At the r2SCAN+U shifted to the HSE06 gap level, orthorhombic Mn3O2(BO3) [No. 55] shows a refractive index at long wavelengths of 2.28, an electronic permittivity of 5.20, a refractive index at 589 nm of 3.22, a birefringence at long wavelengths of 0.413, a birefringence at 589 nm of 1.548 and an onset of direct absorption at 1 per μm of 1.89 eV.

At the r2SCAN+rVV10 shifted to the HSE06 gap level, triclinic C6H12N2O7P2 [No. 2] shows a refractive index at long wavelengths of 1.65, an electronic permittivity of 2.74, a refractive index at 589 nm of 1.68, a birefringence at long wavelengths of 0.181, a birefringence at 589 nm of 0.200 and a Abbe number of 38.

At the r2SCAN+rVV10 shifted to the HSE06 gap level, rhombohedral RbNa2BiCl6 [No. 146] shows a refractive index at long wavelengths of 1.78, an electronic permittivity of 3.16, a refractive index at 589 nm of 1.82, a birefringence at long wavelengths of 0.010, a birefringence at 589 nm of 0.012 and a Abbe number of 24.

According to r2SCAN shifted to the HSE06 gap, orthorhombic CaMg2ZnF8 [No. 65] has a refractive index at long wavelengths of 1.41, an electronic permittivity of 1.99, a refractive index at 589 nm of 1.42, a birefringence at long wavelengths of 0.017, a birefringence at 589 nm of 0.018 and a Abbe number of 110.

According to r2SCAN+U shifted to the HSE06 gap, triclinic Ca2LaMoO6 [No. 2] has a refractive index at long wavelengths of 2.09, an electronic permittivity of 4.39, a refractive index at 589 nm of 2.13, a birefringence at long wavelengths of 0.070, a birefringence at 589 nm of 0.203 and an onset of direct absorption at 1 per μm of 1.82 eV.

At the r2SCAN shifted to the HSE06 gap level, CoGa2IO8 [Cmmm] shows a refractive index at long wavelengths of 2.18, an electronic permittivity of 4.74, a refractive index at 589 nm of 2.27, a birefringence at long wavelengths of 0.238, a birefringence at 589 nm of 0.257 and an onset of direct absorption at 1 per μm of 2.75 eV.

At the r2SCAN+rVV10 shifted to the HSE06 gap level, trigonal Cs3I2Cl [No. 164] shows a refractive index at long wavelengths of 1.67, an electronic permittivity of 2.80, a refractive index at 589 nm of 1.71, a birefringence at long wavelengths of 0.007, a birefringence at 589 nm of 0.008 and a Abbe number of 30.

According to r2SCAN+rVV10 shifted to the HSE06 gap, tetragonal CsK2Cd2Cl7 [No. 139] has a refractive index at long wavelengths of 1.71, an electronic permittivity of 2.92, a refractive index at 589 nm of 1.74, a birefringence at long wavelengths of 0.003, a birefringence at 589 nm of 0.003 and a Abbe number of 36.

At the r2SCAN+rVV10 shifted to the HSE06 gap level, orthorhombic thallium cadmium trichloride (TlCdCl3) [No. 62] shows a refractive index at long wavelengths of 2.01, an electronic permittivity of 4.02, a refractive index at 589 nm of 2.06, a birefringence at long wavelengths of 0.012, a birefringence at 589 nm of 0.014 and a Abbe number of 25.

According to r2SCAN+rVV10 shifted to the HSE06 gap, Ag2HgI4 [P-42m] has a refractive index at long wavelengths of 2.27, an electronic permittivity of 5.13, a refractive index at 589 nm of 2.57, a birefringence at long wavelengths of 0.015, a birefringence at 589 nm of 0.014 and an onset of direct absorption at 1 per μm of 2.05 eV.

According to r2SCAN+rVV10 shifted to the HSE06 gap, triclinic C5H11Cl2O3V [No. 2] has a refractive index at long wavelengths of 1.77, an electronic permittivity of 3.14, a refractive index at 589 nm of 1.82, a birefringence at long wavelengths of 0.101, a birefringence at 589 nm of 0.125 and a Abbe number of 20.

According to r2SCAN+rVV10 shifted to the HSE06 gap, monoclinic Tl3Mn2PaTe6 [No. 12] has a refractive index at long wavelengths of 3.39, an electronic permittivity of 11.5, a refractive index at 589 nm of 3.44, a birefringence at long wavelengths of 0.129, a birefringence at 589 nm of 0.626 and an onset of direct absorption at 1 per μm of 1.62 eV.

According to r2SCAN+U shifted to the HSE06 gap, monoclinic Cs3UCl6 [No. 14] has a refractive index at long wavelengths of 1.63, an electronic permittivity of 2.65, a refractive index at 589 nm of 1.66, a birefringence at long wavelengths of 0.006, a birefringence at 589 nm of 0.007 and a Abbe number of 20.

At the r2SCAN+U+rVV10 shifted to the HSE06 gap level, trigonal TlSnVBr6 [No. 149] shows a refractive index at long wavelengths of 2.44, an electronic permittivity of 5.95, a refractive index at 589 nm of 2.23, a birefringence at long wavelengths of 0.356, a birefringence at 589 nm of 0.259 and an onset of direct absorption at 1 per μm of 1.01 eV.

According to r2SCAN shifted to the HSE06 gap, trigonal Tl3Y(BO3)2 [No. 164] has a refractive index at long wavelengths of 2.17, an electronic permittivity of 4.73, a refractive index at 589 nm of 2.29, a birefringence at long wavelengths of 0.178, a birefringence at 589 nm of 0.224 and a Abbe number of 13.

At the r2SCAN shifted to the HSE06 gap + spin-orbit coupling level, monoclinic Bi2ScAlO6 [No. 14] shows a refractive index at long wavelengths of 2.50, an electronic permittivity of 6.26, a refractive index at 589 nm of 2.65, a birefringence at long wavelengths of 0.057, a birefringence at 589 nm of 0.068 and a Abbe number of 13.

According to r2SCAN shifted to the HSE06 gap, SrCa2(PO4)2 [R-3m] has a refractive index at long wavelengths of 1.71, an electronic permittivity of 2.92, a refractive index at 589 nm of 1.72, a birefringence at long wavelengths of 0.010, a birefringence at 589 nm of 0.010 and a Abbe number of 74.

According to r2SCAN+rVV10 shifted to the HSE06 gap, SrIn2S4 [Cccm] has a refractive index at long wavelengths of 2.31, an electronic permittivity of 5.32, a refractive index at 589 nm of 2.42, a birefringence at long wavelengths of 0.183, a birefringence at 589 nm of 0.212 and a Abbe number of 15.

At the r2SCAN+rVV10 shifted to the HSE06 gap level, trigonal Ca2SnTe3 [No. 164] shows a refractive index at long wavelengths of 3.06, an electronic permittivity of 9.35, a refractive index at 589 nm of 3.79, a birefringence at long wavelengths of 0.055, a birefringence at 589 nm of 0.360 and an onset of direct absorption at 1 per μm of 2.06 eV.

According to r2SCAN shifted to the HSE06 gap, monoclinic GaHfF5 [No. 15] has a refractive index at long wavelengths of 1.60, an electronic permittivity of 2.57, a refractive index at 589 nm of 1.63, a birefringence at long wavelengths of 0.026, a birefringence at 589 nm of 0.027 and a Abbe number of 32.

According to r2SCAN+rVV10 shifted to the HSE06 gap, monoclinic Cs4PbO4 [No. 14] has a refractive index at long wavelengths of 1.86, an electronic permittivity of 3.46, a refractive index at 589 nm of 1.92, a birefringence at long wavelengths of 0.025, a birefringence at 589 nm of 0.028 and a Abbe number of 17.

According to r2SCAN+rVV10 shifted to the HSE06 gap, Fr2RbScCl6 [Fm-3m] has a refractive index at long wavelengths of 1.67, an electronic permittivity of 2.78, a refractive index at 589 nm of 1.69, a Abbe number of 41, an onset of direct absorption at 1 per μm of 5.95 eV and a calculated onset above band gap of 0.21 eV.

At the r2SCAN shifted to the HSE06 gap level, orthorhombic Gd3SbO7 [No. 63] shows a refractive index at long wavelengths of 1.98, an electronic permittivity of 3.90, a refractive index at 589 nm of 2.01, a birefringence at long wavelengths of 0.008, a birefringence at 589 nm of 0.008 and a Abbe number of 42.

At the r2SCAN+rVV10 shifted to the HSE06 gap level, triclinic C7H11O15S2Sc3 [No. 2] shows a refractive index at long wavelengths of 1.73, an electronic permittivity of 3.00, a refractive index at 589 nm of 1.76, a birefringence at long wavelengths of 0.164, a birefringence at 589 nm of 0.185 and a Abbe number of 33.